Calculated properties

According to transition-state theory on r²SCAN+rVV10, the reaction Mo(cht)(CO)2* + H2 → Mo(cht)(CO)2(H2) (which leaves the surface) on a-Si3N4 with 4.3 NH2 and 4.3 NH groups per nm² after chemisorption of Mo(cht)(CO)3 as Mo(cht)(CO)2* with loss of CO (1.16 nm² supercell, gas pressure 10 Pa) (remark: not checked against measurements; a lower path may exist; its edge-sharing tetrahedra may be unusually reactive; one patch of a glass that a learned potential made; the slab has a lower form) has an Arrhenius E_a of the reaction from the adsorbed state at 250 °C of 1.01 eV, a log10 of the pre-exponential factor for the reaction from the adsorbed state in s⁻¹ at 250 °C of 12.0, a base-10 logarithm of the unimolecular rate constant from the adsorbed state in s⁻¹ at 250 °C of 2.3, a log10(k_−1/s⁻¹) for the reverse step at 250 °C of 9.1 and a log10 of the reaction probability at 250 °C of -10.9.
According to RPBE//rev-vdW-DF2, CH3CC adsorbed on Al-terminated Al3Ti(110) (remark: the same calculation in rev-vdW-DF2 missed its lab check) has an E_form using CH4 gas and H2 gas as references of 4.50 eV.
At the HSE06 on r²SCAN+rVV10 geometries level, V_O at the 180° (010) domain wall in orthorhombic Pca2_1 HfO2 (sign-flipped tetragonal distortion, zero polar-layer shift, Pbca-like at the wall, q = +1, defect at x = 0.25, y = 0.25, z = 0.25 of the nonpolar parent cell, 4-fold O site, areal density 1/(53 Å²) on the wall, wall migration with oxygen passing through the plane of cations) (remark: not checked against measurements; uncorrected for its images' field, which can attract the wall) shows a barrier to the wall stepping through the defect in the more favorable direction of 1.132 eV, a ΔE‡ of the domain-wall step through the defect, harder direction of 1.181 eV, an overall activation energy for the domain wall to cross the defect, easier direction of 1.205 eV and a ΔE_barrier for the DW to pass the defect, overall, harder direction of 1.206 eV.
According to optB88-vdW//rev-vdW-DF2, CrB-type ScSi has a harmonic formation enthalpy at 298 K of -0.817 eV atom⁻¹.
According to harmonic transition-state theory on RPBE//rev-vdW-DF2, CH3CH2CHC(ads) → CH3CHCHC(ads) + H(ads) on NiSi(010) (Ni/Si termination, b < a < c) has a base-10 logarithm of the forward reaction rate constant in s⁻¹ at 200 °C of 6.0, a base-10 logarithm of the forward reaction rate constant in s⁻¹ at 300 °C of 7.3, a base-10 logarithm of the forward reaction rate constant in s⁻¹ at 400 °C of 8.2 and a log₁₀(k_−1/s⁻¹), reverse step, per site with θ = 1 for each reacting adsorbate, T = 300 °C of 6.7.
At the r²SCAN ΔSCF level, a N-for-O substitution neighboring a C-for-O substitution in m-ZrO2 (charge +1, on the O site with 3 Zr at 2.05 to 2.16 Å, atom: Zr with 5 O at 2.11 to 2.18 Å, 1 N at 2.15 Å and 1 C at 2.34 Å, 2.2 Å from the defect) (remark: such values missed their lab check, which had only other elements) shows a Zr 3d initial-state CLS vs. defect-free bulk of -0.24 eV.
At the DFT-PBEsol level, the Σ61 (954)[-111] symmetric tilt grain boundary in bcc Mo (remark: the same calculation in r2SCAN missed its lab check) shows a grain-boundary energy, γ_GB of 1.459 J m-2.
According to r²SCAN on HSE06 geometries, a La-for-Hf substitution in Hf1 O4 Zr1 (space group Pc) (polar orthorhombic phase, Hf and Zr in alternate (001) planes, charge +2, spin 3/2, about C1 symmetry, nucleus: O with 2 Zr at 2.09 to 2.12 Å, 1 O at 2.25 Å and 1 La at 2.43 Å, 4.38 Å from the atom with the most spin) (remark: a lower, rearranged state exists; the defect's images may have set the spin's place) has a ¹⁷O quadrupole coupling constant of -6.56 MHz and a net spin within the atom's Voronoi cell of 0.413 electrons.
At the RPBE level, a regular Hf-O bond near the interface of amorphous HfO2 on amorphous In2O3 (1.5 Å into the amorphous HfO2 from interface 2, total charge 0, reaction: Hf-O + H2O → Hf-OH + H-O) (remark: one path at one site in one model; the bonds that change differ from those named; not checked against measurements) shows an energy change from the isolated neutral site and gaseous H2O to the initial state of 0.86 eV, a transition-state energy relative to the isolated neutral site and gas-phase H2O of 1.41 eV and a formation energy of the final state from the neutral site and gas-phase H2O of 1.00 eV.
At the r²SCAN on PBEsol geometries level, amorphous Ta54Si36C10 (melt-quenched) (remark: a learned potential made the glass) shows an approximate fractional Ta character of the projected DOS at ε_F of 91 %, an approximate fractional Si character of the projected DOS at ε_F of 7 % and an approximate fractional C character of the projected DOS at ε_F of 2 %.
According to transition-state theory on rev-vdW-DF2//r²SCAN+rVV10, the reaction Hf(NMe2)4 → C8H23HfN4* + H* (by C-H scission; Hf(NMe2)4 = tetrakis(dimethylamido)hafnium) at a full inhibitor layer of 1-hexyne (bound by BuCCH → C6H9* + ½ H2; 6.1 per nm²) on bare Cu(111) (1.48 nm² cell, gas at 10 Pa) (remark: not checked against measurements; a surface atom is drawn up, over an unknown barrier; from a constrained structure, not a true saddle; with estimated vibrations) has a base-10 logarithm of the unimolecular rate constant from the adsorbed state in s⁻¹ at 250 °C of -35.4.
According to ωB97M-V//ωB97X-D3(BJ), gaseous CoCp (name: (cyclopentadienyl)cobalt) has a vertical ionization potential of 6.71 eV and an adiabatic ionization energy of 6.74 eV.
At the transition-state theory on r²SCAN+rVV10 level, the reaction O-H* + Ta(NMe2)5 → O-Ta(NMe2)4* + HNMe2 (Ta(NMe2)5 = pentakis(dimethylamido)tantalum) at a full inhibitor layer of acetic acid (bound by AcOH + OH* → C2H3O2* + H2O; 3.4 per nm²) on amorphous SiO2 with 4.1 OH per nm² (1.45 nm² cell, gas at 10 Pa) (remark: not checked against measurements; one patch of a glass that a learned potential made; the slab has a lower form; with estimated vibrations) shows an Arrhenius E_a of the reaction from the adsorbed state at 250 °C of 1.43 eV, a log10 of the pre-exponential factor for the reaction from the adsorbed state in s⁻¹ at 250 °C of 13.1, a base-10 logarithm of the unimolecular rate constant from the adsorbed state in s⁻¹ at 250 °C of -0.7 and a log10 of the reaction probability at 250 °C of -16.7.
At the a collision-limit estimate on ωB97M(2)//PBE0-D3(BJ) level, the gas-phase reaction BCl2(NEtMe) → BCl(NEtMe) + Cl (remark: not checked against measurements) shows a log10 of the upper limit to the high-pressure-limit rate constant (s⁻¹) at 200 °C of -38.3, a log10 of the upper limit to the high-pressure-limit rate constant (s⁻¹) at 300 °C of -28.6 and a log10 of the upper limit to the high-pressure-limit rate constant (s⁻¹) at 400 °C of -21.8.
According to DFT-r2SCAN, an In atom (with a share of the trapped electrons; neighbours O at 2.10, 2.22, 2.28 and 2.31 Å; nearest metal Ga at 2.90 Å; 1.8 Å from the defect) at an O vacancy (charge 0; the missing O was bonded to 3 In and 1 Ga; nearest metals Ga at 1.5 Å, In at 1.8 Å, In at 2.3 Å, In at 2.8 Å and In at 3.8 Å) in amorphous InGaZnO_x (In/Ga/Zn molar ratio 4/1/1) (remark: a learned potential made the glass) has a gain ΔN_s in sphere-integrated s-state occupation, referenced to the same atom in the defect-free system of 0.12.
According to LAK on r²SCAN geometries, an In atom (with a share of the trapped electrons; neighbours O at 2.10, 2.22, 2.30 and 2.49 Å; nearest metal Ga at 2.65 Å; 3.44 Å from the defect) at interstitial H (charge -1; as a hydroxyl; nearest metals Ga at 2.4 Å, Zn at 2.5 Å, Zn at 2.5 Å, Zn at 2.7 Å and Ga at 2.7 Å) in amorphous In-Ga-Zn oxide (In:Ga:Zn = 1:3:2) (remark: such values missed their lab check, which had only other elements; a learned potential made the glass; metals trap two of the electrons, and in HSE06 such forms are almost never as stable as charge +1; includes a lasting rearrangement of the glass; the sign means little, as η is near 1) has a ¹¹⁵In quadrupolar coupling constant C_Q of -479 MHz and an electric field gradient asymmetry parameter of 0.88.